Simulation summary

* amorphous InGaZnO4 of low density (5.53 g/cm³), In atom (bonded to 4 O; to 5 O without the defect; 2.60 Å from the defect) at an O vacancy (charge 0; the missing O was bonded to 3 In and 1 Ga; nearest metals In at 1.7 Å, Ga at 1.8 Å, In at 2.4 Å, In at 2.6 Å and Zn at 3.3 Å): r2SCAN (remark: such values missed their lab check, which had only other elements; a learned potential made the glass; the sign means little, as η is near 1) ¹¹⁵In nuclear quadrupole coupling constant (C_Q) 184 MHz, electric field gradient asymmetry parameter 0.99